First-principles data

## melt-quenched amorphous Si0.67N0.1H0.23 (density 2.330 g/cm³)
r²SCAN+rVV10 results
remark: a learned potential made the glass
harmonic specific heat at 100 K: 0.292 J g⁻¹ K⁻¹
harmonic specific heat at 150 K: 0.461 J g⁻¹ K⁻¹
harmonic specific heat at 200 K: 0.602 J g⁻¹ K⁻¹
harmonic specific heat at 250 K: 0.711 J g⁻¹ K⁻¹
harmonic specific heat at room temperature: 0.794 J g⁻¹ K⁻¹
harmonic specific heat at 400 K: 0.907 J g⁻¹ K⁻¹